GaInSe3 (P63/mmc) / MACE-MPA-0 (machine-learned potential) / compression modulus 54 GPa
Ni4GeSi3 (R3) / DFT (PBE) / compression modulus 161 GPa